TM predicts that a (100) film of BiIn2Sr (thickness: approx. 10 Å, indexing: ordered cell, substitution: Al for outermost In) has a density of states within about 0.2 eV of the Fermi energy of 0.495 states/eV per atom. DFT (LDA) gives molybdenum mononitride (P6_3/mmc, no. 194) a density of states within about 0.4 eV of the Fermi energy of 0.435 states/eV per atom. DFT-r2SCAN gives a Na_Ge center (site 1 of 2) in Pt2Ge (P31m, no. 157) (sublattice concentration 1/9) a substitution energy E_sub of 1.86 eV. WC gives PtIn2 (Fm-3m) (remark: doubtful: the k-mesh, or the interpolation on it, may be too coarse) a density of states within about 0.4 eV of the Fermi energy of 0.422 states/eV per atom. mBEEF predicts that the AlCu2(001) surface (Cmcm, no. 63) (t_film = 8.5 Å) has a work function of 4.83 eV. TM predicts that the Ag5Au(110) surface (P4/mmm, no. 123) (t_film = 8.2 Å) (remark: doubtful) has a density of states within about 0.2 eV of the Fermi energy of 0.322 states/eV per atom. DFT-r2SCAN gives a Hf_Y center (next to 12 Si) in PtY2Si3 (P6/mmm, no. 191) (sublattice concentration 1/8) (remark: doubtful) a substitution energy E_sub of 1.56 eV. DFT-r2SCAN predicts that Ir3Nb2Mg (P4/mmm, no. 123) has an a-axis lattice constant of 2.950 Å, a cell parameter along the c axis of 10.78 Å, a crystal density of 13.93 g cm⁻³, a mean nearest-neighbour distance of 2.729 Å and a minimum interatomic distance of 2.703 Å. DFT-HSE06 predicts that F substituting for O (site 1 of 2) in LaFeAl2O6 (R3) (16.7% F) (remark: not the ground state; doubtful) has a calculated largest gap near EF of 3.578 eV. MACE-MPA-0 (machine-learned potential) gives a neutral V_Mg center (site 1 of 2) in GaMg3 (Pmmn, no. 59) (32-atom cell, Ga-rich growth conditions) (remark: doubtful: the cell, or its vacuum, may be too small for this result) a formation energy E_f of 0.22 eV. DFT-r2SCAN predicts that a neutral N vacancy (site 4 of 6) in TaW2N3 (P3m1) (48-atom cell, from the pure elements) has a formation energy E_f of 1.65 eV. DFT-PBEsol gives a Nb_V center in Mo6VTi (P4/mmm, no. 123) (sublattice concentration 1/4) a substitution energy E_sub of 0.10 eV. rVV10 predicts that a sheet of ZrTeS4 (C2/m, no. 12) (2L) has an orientationally averaged effective hole mass (harmonic average) of 0.259 mₑ. DFT-HSE06 gives S substituting for O (site 1 of 2) in LuH2O2Cl (Pnma) (1 in 16) a calculated largest gap near EF of 5.576 eV and a calculated gap between the highest occupied and lowest unoccupied levels of 5.576 eV. DFT-HSE06 gives a neutral Sb vacancy in Pd5Cu2Sb (C2/m) (32-atom cell, from the pure elements) (remark: doubtful: it includes the strain energy of another functional's geometry) a formation energy E_f of 3.25 eV. DFT (LDA) predicts that a (010) film of Ni5Mg (approx. thickness 11 Å, Au instead of the outermost Ni) has a magnetic moment of 0.15 μB per atom. DFT-PBEsol gives Ta3Hf4C7 (C2/m, no. 12) a mean atomic volume of 11.6 Å³ per atom. DFT-PBEsol predicts that VZr3HfN5 (I4mm, no. 107) (remark: not the ground state) has a density of states within about 0.4 eV of the Fermi energy of 0.449 states/eV per atom, a spin polarization around the Fermi energy of 17.79 % and a largest atomic spin magnetic moment of 1.003 Bohr magnetons. r²SCAN+D3(BJ)-ATM gives a neutral Vac_Sc center (site 2 of 2) in VTiSc2O6 (R3, no. 146) (40 atoms per supercell, pure elements as reference) (remark: not the ground state) a formation energy E_f of 5.53 eV. DFT-PBEsol gives the ZnCu2Au(100) surface (I-4m2, no. 119) (t_film = 7.5 Å) a specific surface energy of 1.50 J m-2. SevenNet-0 (machine-learned potential) predicts that In2AlCo3Ir3Hf3 (Imm2, no. 44) has a polycrystalline shear modulus in the Voigt-Reuss-Hill approximation of 25.57 GPa, an E_VRH of 73.22 GPa, a maximum zone-centre vibrational frequency of the computational cell of 272.6 cm^-1, a mixing energy relative to HfIrCoAl and HfIrCoIn in the F-43m structure of -5.430 meV per atom, a νH of 0.432 and a polycrystalline longitudinal sound velocity of 3.993 km s⁻¹. DFT-HSE06 gives the MoScC2(11-20) surface (P6_3/mmc, no. 194) (t_film = 7.8 Å) (remark: doubtful: it includes the strain energy of another functional's geometry) a specific surface energy of 2.69 J m-2. DFT-PBEsol gives the (110) surface of Fe3CoPt4 (P4/mmm) (7.6 Å film) a density of states within about 0.2 eV of the Fermi energy of 1.066 states/eV per atom, a spin polarization around the Fermi energy of -52.15 % and a largest atomic spin magnetic moment of 3.141 Bohr magnetons. PET-OMat-S (machine-learned potential) gives a Co_Ni center (next to 2 In, 8 Ni and 2 Sn) in SnInNi6 (P4/mmm, no. 123) (sublattice concentration 1/24) a substitution energy E_sub of 0.50 eV.